{"compound": "monoclinic ZrO₂", "space_group": "P2₁/c", "system": "Nb_Zr-Fᵢ pair, charge +1, spin 1/2, about C1 symmetry, nucleus: Zr with 7 O at 2.05 to 2.28 Å, 3.03 Å from the atom with the most spin", "method": "r2SCAN on HSE06 geometries", "remark": "a lower, rearranged state exists; the isotropic part is numerically unsure by about 3 MHz; the isotropic part lacks core polarization; in a test radical the isotropic part was over 25% off the all-electron value", "⁹¹Zr Fermi contact term A_iso [MHz]": 3.81}
{"compound": "reconstructed bare m-HfO₂ (001) doped with S on O sites (8.5 nm⁻²)", "system": "recoil ejection of Hf from the surface, kick along the outward normal to the Hf atom, which has 2 Hf-O and 4 Hf-S bonds to the surface and lies 1.38 Å below the highest atom, 1.06 nm² cell at 0 K", "method": "HSE06 on r2SCAN geometries", "remark": "not checked against measurements", "frozen-geometry removal energy E_rem of neutral Hf [eV]": 18.12}
{"compound": "adsorbate-free rutile-type GeO₂(110)", "system": "ordered monolayer of C6H6O (R-OH → RO* + H*, R = phenyl, H* on a surface anion), 4.2 molecules per nm², 3 per cell", "method": "rev-vdW-DF2", "remark": "not checked against measurements; sensitive to the slab's thickness; protons moved, so the layer isn't quite the equation's product", "grafting energy per molecule from the vapour onto the ungrafted surface (favourable when negative) [eV]": -1.45, "monolayer formation energy per unit area from the uncoated surface and the gas (negative if favourable) [eV/nm²]": -6.1}
{"compound": "substitutional Cl on the O site in amorphous In-Zn-O (In:Zn = 1:5)", "system": "Fermi level at the conduction band minimum, against ½Cl2 and ½O2", "method": "DD-PBE0", "remark": "a learned potential made the glass; not checked against measurements; the sites that gave a value needn't be typical; some sites trap no further electrons; some of its traps are shallow in r2SCAN, and may ionise in a larger cell", "standard deviation of the defect formation energy across sites (q = -1) [eV]": 1.12}
{"compound": "amorphous Ga-Zn oxide (Ga:Zn = 1:5)", "system": "Zn atom (bonded to 4 O; 3.86 Å from the defect) at interstitial H (charge -1; as H on metal; nearest metals Zn at 1.6 Å, Ga at 1.7 Å, Ga at 3.1 Å, Zn at 3.2 Å and Zn at 3.4 Å)", "method": "LAK on r2SCAN geometries", "remark": "such values missed their lab check; a learned potential made the glass; usually not the lowest form at this charge", "⁶⁷Zn NMR quadrupolar coupling parameter C_Q [MHz]": -28.1}
{"compound": "tetragonal Ti₂N", "space_group": "P4₂/mnm", "system": "Zn_N", "method": "PBEsol on r2SCAN geometries", "remark": "not checked against measurements", "E_sol(Zn) vs. bulk Zn and N₂ [eV]": 7.60}
{"compound": "clean, distorted cubic TaN(100) surface", "system": "Cl atom (in Cl2Ge; bonded to Ge, and to Ta of the surface; one of 2 alike) of reacted GeCl4 (split into Cl2Ge (on Ta) and 2 × Cl (on Ta)), coverage 0.65 per nm²", "method": "PBEsol ΔSCF on r2SCAN+rVV10 geometries", "remark": "its lab check passed, but had no case like this; the thin slab distorts; the surface is metastable, as it has a lower form; the slab is probably too thin, so it may be 0.4 eV off; other products may be lower", "Cl 2p3/2 core-level binding energy relative to EF (calibrated against one experimental peak) [eV]": 198.91}
{"compound": "β-Si3N4(0001) with 6.0 NH2 and 6.0 NH per nm²", "system": "etch step (*N)2SiF2 + HF(g) + NH3(g) → (*N)SiF3 + *NH + NH3(g) (HF breaking the Si-N back bond, with NH3 as the proton's relay; once the site has reacted with 1 HF; the site also has a dative bond to *NH2), 1.50 nm² cell", "method": "RPBE//r2SCAN+rVV10", "remark": "not checked against measurements; a better way to the gas may need less", "desorption energy of the gaseous reaction product [eV]": 0.06}
{"compound": "reaction RhCp(CO)2* → RhCp(CO)* + CO* on Rh(211) precovered with 1.7 (Cp) per nm²", "system": "1.78 nm² cell", "method": "harmonic transition-state theory on RPBE//rev-vdW-DF2", "remark": "the layer rearranges into a higher form than its reference, and a lower one may exist; an adsorbate's ring lies on the surface, and has nearly left its metal; the search may have missed a lower arrangement of the layer; may be too fast, as any rise to the separated fragments isn't counted", "log10 of the rate constant of the forward reaction in s⁻¹ at 200 °C": 11.0, "log10 of the rate constant of the forward reaction in s⁻¹ at 300 °C": 11.4, "log10 of the rate constant of the forward reaction in s⁻¹ at 400 °C": 11.6}
{"compound": "zinc-blende ZnS(110), with one H2S for each top Zn, a third of them split into SH and H", "system": "O atom (in OH; bonded to H, and to S of the surface; accepting an H bond from S, donating an H bond to S) of reacted atomic O (turned into OH (with H from the slab, on S)), coverage 0.82 per nm²", "method": "HSE06 ΔSCF on r2SCAN+rVV10 geometries", "remark": "not checked against measurements; the surface is metastable, as it has a lower form; other products may be lower; less sure, as electrons probably drifted into a level that the hole pulls down", "EB(O 1s) − EB(O 1s of O bonded to 2 H in gas-phase H₂O) [eV]": -2.19}
{"compound": "gas-phase EtCp protonolysis (EtCp)Rh(CO)2 + PH₃ → Rh(PH₂)(CO)₂ + EtCpH", "system": "EtCpH: 1-ethylcyclopentadiene", "method": "PW6B95-D3(BJ)//ωB97X-D3(BJ)", "remark": "the same calculation in ωB97M-V missed its lab check on transition metals' reaction enthalpies", "ΔH_rxn at 298 K [kJ/mol]": 140.1}
{"compound": "an extra Bi atom in amorphous Ta40W35Si25", "system": "relaxed from the largest voids, mean over sites", "method": "r²SCAN", "remark": "not checked against measurements; a learned potential made the glass; the glass settled further at some sites", "insertion energy relative to bulk Bi [eV]": 3.40}
{"compound": "NiSi deposited by thermal ALD on Ni/Si-terminated NiSi(010) (axes b < a < c), Ni(CH2CHCH2)Cp then SiH₂I₂", "system": "doses: 10 Pa for 2 s then 100 Pa for 10 s, with 5 s purges", "method": "a mean-field microkinetic model on RPBE//rev-vdW-DF2 (worse than guessing on published processes)", "remark": "this model missed its lab check; growth from the precursor alone may be false; the precursor already loosens a ligand as it lands; the model has no sink for the precursor's carbon, so any that stays limits growth; some by-products' volatility is assumed; saturation is unsure, as dense layers rebuild the surface; self-limited growth, with solid C favoured", "net growth per cycle (GPC) of Ni at 300 °C [atoms/nm²]": 3.0, "net growth per cycle (GPC) of Si at 300 °C [atoms/nm²]": 2.9}
{"compound": "the transition state of the gas-phase protolysis Nb(CH3O)Cl4 + CH3OH → Nb(CH3O)2Cl3 + HCl", "system": "singlet path", "method": "ωB97X-D3(BJ)", "imaginary frequency magnitude [cm⁻¹]": 480, "Hirshfeld charge of the first reactant fragment [e]": 0.00}
{"compound": "Zn-substituted BAs (F-43m, B-site dopant fraction 6.25%, dopant concentration 2.3×10²¹ cm⁻³)", "system": "non-SOC calculation, ordered array of neutral impurities, host at its undoped r2SCAN lattice constants", "method": "HSE06 on r2SCAN geometries", "remark": "not checked against measurements", "Fermi level position below the valence band maximum of the undoped host at the same hole concentration with a jellium background [eV]": 0.612}
{"compound": "α-cristobalite SiO₂(101) at 4.9 single silanols nm⁻² after addition of HCl (2.5 nm⁻²)", "system": "one impact of a neutral 50 eV Ar atom, incident along the normal, on a line that passes 1.64 Å from O 0.3 Å below the top and 1.97 Å from H at the top, slab at 0 K, at the moment of the greatest force on the projectile", "method": "r2SCAN+rVV10 on r2SCAN geometries", "remark": "not checked against measurements; one trajectory, not a mean", "potential energy change ΔE_pot from the resting slab and far-off projectile [eV]": 21.98}
{"compound": "Al(C₂H₅)Cl₂(ads) → Al(C₂H₅)Cl(ads) + Cl(ads) on Al/Cu-terminated η2-CuAl(001) in the b < c < a axis setting", "method": "optB88-vdW//rev-vdW-DF2", "remark": "the same calculation in rev-vdW-DF2 missed its lab check", "ETS − EIS, with the adsorbed reactant as initial state [eV]": 0.45, "apparent activation energy relative to the gas-phase reactant [eV]": -1.78}
{"compound": "amorphous In-Zn-O with In:Zn = 5:1", "system": "O atom (bonded to 4 In; 2.91 Å from the defect) at an O vacancy holding two H (charge 0; as two H on metals; the missing O was bonded to 3 In; nearest metals In at 1.8 Å, In at 2.3 Å, In at 2.4 Å, In at 3.1 Å and In at 3.3 Å)", "method": "HSE06 on r2SCAN geometries", "remark": "such values missed their lab check; a learned potential made the glass", "C_Q(¹⁷O) [MHz]": -3.03}
{"compound": "orthorhombic ZrSi₂", "space_group": "Cmcm", "system": "W_Zr", "method": "RPBE on r2SCAN geometries", "remark": "not checked against measurements", "defect formation energy of dissolved W, chemical potentials fixed by bulk W and bulk Zr [eV]": 2.71}
{"compound": "(CH₃)₂NNH₂* dissociation to CH₃N(CH₂)NH₂* + H* on NH/Ir(111) with 7.8 NH species/nm²", "system": "1.03 nm² cell", "method": "rev-vdW-DF2", "remark": "this method missed its lab check on clean surfaces' barriers; the layer has a lower arrangement that the search missed", "ETS − EIS, with the adsorbed reactant as initial state [eV]": 1.43, "apparent activation energy relative to the gas-phase reactant [eV]": 0.66}
{"compound": "Sn replacing Ga, plus added H, near the interface of an amorphous HfO₂ layer on amorphous InGaZnO₄", "system": "2.4 Å into the amorphous InGaZnO4 from interface 2", "method": "r²SCAN", "remark": "one site in one model; this method missed its lab check", "oxygen-hydrogen bond length, charge state +2 [Å]": 1.025, "harmonic O–H stretching wavenumber in charge state +2 [cm⁻¹]": 2536, "harmonic ν(O-D) at q = +2 [cm⁻¹]": 1847, "anharmonic ν(O-D), q = +2 [cm⁻¹]": 1483}
{"compound": "β-Ga2O3", "space_group": "C2/m", "system": "Ca on Ga's site next to a vacancy of O, on the O site with 3 Ga neighbours at a mean 1.91 Å and the Ga site with 6 O neighbours at a mean 2.00 Å, net spin 0 μB at charge +1 and 1 μB at charge 0", "method": "DD-r2SCAN", "remark": "one charge is never the lowest (negative U); such values missed their lab check", "E_rel (q = +1, from the q = 0 geometry) [eV]": 2.11}
{"compound": "4H-SiC", "system": "Ca_C, 4H polytype, hexagonal (h) C site, charge +2, Ca relaxed off the site, no free-carrier scattering, 1e20 defects/cm³", "method": "r2SCAN + T-matrix and Boltzmann transport", "remark": "this method missed its lab check on dopants that give free carriers; the defect's scattering is probably a little low; rough, as its electronic state depends on the k-points", "mode-averaged phonon-defect scattering rate at ν = 2 THz [ns⁻¹]": 1.1, "mode-averaged phonon-defect scattering rate at ν = 3 THz [ns⁻¹]": 14, "mode-averaged phonon-defect scattering rate at ν = 4 THz [ns⁻¹]": 410, "mode-averaged phonon-defect scattering rate at ν = 6 THz [ns⁻¹]": 170, "mode-averaged phonon-defect scattering rate at ν = 8 THz [ns⁻¹]": 170, "mode-averaged phonon-defect scattering rate at ν = 12 THz [ns⁻¹]": 170}
{"compound": "diffusion of the interstitial H along the coincidence interface of NiAl(110) with N-terminated wurtzite AlN(000-1)", "system": "matched at 8:11 surface cells, rotated by 12.4°, AlN strained by 3.7% and -2.7%", "method": "r²SCAN", "remark": "this method missed its lab check; an idealized interface", "migration energy along [001] [eV]": 0.95, "migration energy along [11̄0] [eV]": 0.65, "lowest-direction migration energy relative to bulk [eV]": 0.10, "migration barrier in the easiest direction minus the bulk's, plus the segregation energy [eV]": -0.78}